Simulation summary

We ran transition-state theory on RPBE with r²SCAN+rVV10's prefactor on a single Zn adatom on W(100) (remark: the same calculation in r2SCAN+rVV10 missed its lab check on barriers) and found that its k_hop,2 per path, second-easiest direction (T = 25 °C) is 340 s⁻¹, its k_hop,2 per path, second-easiest direction (T = 100 °C) is 41000 s⁻¹, its k_hop,2 per path, second-easiest direction (T = 250 °C) is 9.5e+06 s⁻¹ and its k_hop,2 per path, second-easiest direction (T = 400 °C) is 1.9e+08 s⁻¹.
We ran transition-state theory on r²SCAN+rVV10 with PBEsol's prefactor on a single Mn adatom on Ru(10-10) (remark: this method missed its lab check on barriers; the slab's magnetism may be an artefact) and found that its k_hop,2 per path, second-easiest direction (T = 25 °C) is 0.00013 s⁻¹, its k_hop,2 per path, second-easiest direction (T = 100 °C) is 0.24 s⁻¹, its k_hop,2 per path, second-easiest direction (T = 250 °C) is 1300 s⁻¹ and its k_hop,2 per path, second-easiest direction (T = 400 °C) is 160000 s⁻¹.
We ran transition-state theory on HSE06//r²SCAN+rVV10 with r²SCAN+rVV10's prefactor on a single silicon adatom on a bare InP(110) surface (remark: the same calculation in r2SCAN+rVV10 missed its lab check on barriers; the adatom is metastable, as it's lower once it enters or rearranges the surface) and found that its k_hop,2 per path, second-easiest direction (T = 25 °C) is 0.62 s⁻¹, its k_hop,2 per path, second-easiest direction (T = 100 °C) is 270 s⁻¹, its k_hop,2 per path, second-easiest direction (T = 250 °C) is 270000 s⁻¹ and its k_hop,2 per path, second-easiest direction (T = 400 °C) is 1.3e+07 s⁻¹.
We ran transition-state theory on rev-vdW-DF2 with r²SCAN+rVV10's prefactor on a single Fe atom adsorbed on clean orthorhombic NiSi(010) (Pnma axes, b shortest) (remark: the same calculation in r2SCAN+rVV10 missed its lab check on barriers; probably depends on the cell's size; functionals disagree on its spin; the thin slab distorts; the surface is metastable, as it has a lower form) and found that its k_hop,2 per path, second-easiest direction (T = 25 °C) is 1.8e-20 s⁻¹, its k_hop,2 per path, second-easiest direction (T = 100 °C) is 6.4e-14 s⁻¹, its k_hop,2 per path, second-easiest direction (T = 250 °C) is 1.9e-06 s⁻¹ and its k_hop,2 per path, second-easiest direction (T = 400 °C) is 0.026 s⁻¹.
When a single germanium adatom on a bare GaAs(110) surface is calculated with transition-state theory on HSE06//r²SCAN+rVV10 with r²SCAN+rVV10's prefactor (remark: the same calculation in r2SCAN+rVV10 missed its lab check on barriers), the k_hop,2 per path, second-easiest direction (T = 25 °C) is 4.2e-05 s⁻¹, the k_hop,2 per path, second-easiest direction (T = 100 °C) is 0.095 s⁻¹, the k_hop,2 per path, second-easiest direction (T = 250 °C) is 630 s⁻¹ and the k_hop,2 per path, second-easiest direction (T = 400 °C) is 83000 s⁻¹.